Q: What does r2SCAN+SOC give for Ti2RhSi2(100) in P4/mbm (6.1 Å thick)?
A: The surface energy is 2.37 J/m2.

Task: estimate the r2SCAN+D3(BJ) result for Ba2Y2Ge2O(100) in I4/mmm (4.6 Å thick) (remark: doubtful: it includes the strain energy of another functional's geometry).
Answer: surface energy 0.93 J/m2

Task: estimate the HISS+SOC result for HgP2(11-20) in Cm (10.0 Å thick) (remark: doubtful: it includes the strain energy of another functional's geometry).
Answer: surface energy 0.36 J/m2

Q: What does DFT-HSE06 give for LaNi2Zn5(010) in Immm (10.8 Å thick) (remark: doubtful: it includes the strain energy of another functional's geometry)?
A: The surface energy is 1.15 J/m2.

Q: What does DFT (LDA) give for Mg3IrCu2(10-10) in P-3m1 (3.8 Å thick) (remark: doubtful: it includes the strain energy of another functional's geometry)?
A: The surface energy is 1.33 J/m2.

Task: estimate the optB88-vdW result for Y6GaSn2(10-10) in P-62m (7.1 Å thick) (remark: doubtful: it includes the strain energy of another functional's geometry).
Answer: surface energy 1.24 J/m2

Task: estimate the DFT-HSE06 result for the (10-10) surface of ZrIrP in P-62m (5.5 Å film) (remark: doubtful: it includes the strain energy of another functional's geometry).
Answer: surface energy 2.28 J/m2

Q: What does DFT-r2SCAN give for hexagonal Ti3Sn(10-10) (5.1 Å thick)?
A: The surface energy is 1.64 J/m2.

Task: estimate the DFT-HSE06 result for the (110) surface of Ta5Ru3 in P4/mmm (11.2 Å film) (remark: doubtful: it includes the strain energy of another functional's geometry).
Answer: surface energy 2.52 J/m2

Task: estimate the EAM (force field) result for Ti5Cu(100) in Cmmm (8.0 Å thick).
Answer: surface energy 1.45 J/m2

Task: estimate the r2SCAN+SOC result for Mg2Zn3S3Te2(11-20) in R3m (4.1 Å thick) (remark: doubtful: it includes the strain energy of another functional's geometry).
Answer: surface energy 0.34 J/m2

Task: estimate the r2SCAN+rVV10 result for Ti4FeRh(110) in P4/mmm (6.4 Å thick).
Answer: surface energy 2.49 J/m2

Q: What does DFT-HSE06 give for the (100) surface of CdZn2O3 in I-4m2 (5.0 Å film)?
A: The surface energy is 0.94 J/m2.

Q: What does AM05 give for Ag2Cu3Al8(110) in Cmmm (13.7 Å thick) (remark: doubtful: it includes the strain energy of another functional's geometry)?
A: The surface energy is 1.20 J/m2.

Task: estimate the HSEsol+SOC result for the (101) surface of MgTaN2 in I41/amd (11.5 Å film) (remark: doubtful: it includes the strain energy of another functional's geometry).
Answer: surface energy 2.69 J/m2

Q: What does DFT-r2SCAN give for PtNi3(11-20) in R-3m (7.8 Å thick)?
A: The surface energy is 2.16 J/m2.